| Compound | System | Method | Remark | Result |
|---|---|---|---|---|
| In-Ga-Zn oxide (amorphous, 2:1:3 metal atomic ratio) | O atom (bonded to 1 In and 3 Zn; 3.34 Å from the defect) at interstitial H (charge -1; as H on metal; nearest metals Zn at 1.7 Å, Zn at 1.7 Å, Zn at 2.5 Å, Zn at 2.7 Å and In at 3.0 Å) | DFT-r2SCAN | such values missed their lab check; a learned potential made the glass; usually not the lowest form at this charge; includes a lasting rearrangement of the glass | ¹⁷O quadrupolar coupling constant C_Q -2.95 MHz; EFG asymmetry parameter η 0.87 |
| hydroxylated monoclinic HfO2(-111), with 2.3 terminal OH and 2.3 bridging OH per nm² | band of the bend of OH bonded to two Hf (the highest in wavenumber of 6 such; one mode per cell) at the reacting site after the step O-H* + TaCl5 → O-TaCl4* + HCl, 1.3 nm² cell | DFT-PBEsol | not checked against measurements; the product may have lower forms; rough, from few k-points | infrared intensity per cell, sum of the two in-plane polarizations 110 km/mol |
| intermediate species in the vapor-phase ligand exchange of HfF$_4$ with In(CH$_3$)$_3$ producing Hf(CH$_3$)F$_3$ and In(CH$_3$)$_2$F | spin singlet, original and newly formed bonds coexisting | ωB97M-V//ωB97X-D3(BJ) | not checked against measurements | enthalpy relative to the separated reactants at 298 K -48.0 kJ/mol |
| zinc-blende gallium phosphide | Pt at the Ga position, charge -2, spin 1/2, about Cs symmetry, nucleus: P with 3 Ga at 2.31 to 2.32 Å and 1 Pt at 2.33 Å, 2.33 Å from the atom with the most spin | r2SCAN on HSE06 geometries | - | spin density integrated over the atom's Voronoi cell 0.022 electrons |